With DFT (PBEsol), we obtain for the (0001) surface of CrPd3Cu3 (P63/m) (6.6 Å film) (remark: not the ground state) a surface energy of 1.61 J/m2.
With DFT-LDA, we obtain for Hf<sub>7</sub>Nb<sub>13</sub>MoW<sub>7</sub>C<sub>21</sub> (No. 146) a density of states within about 0.4 eV of the Fermi level of 0.354 states/eV per atom.
With DFT (PBEsol), we obtain for a neutral missing nickel atom (8-fold site) in TiNi<sub>3</sub>Si<sub>4</sub> (No. 26) (32 atoms per supercell) a density of states within about 0.4 eV of the Fermi level of 0.446 states/eV per atom.
With DFT-LDA, we obtain for a (101)-oriented surface of MoCu (No. 123) (8.7 Å slab) a surface energy of 2.56 J/m2.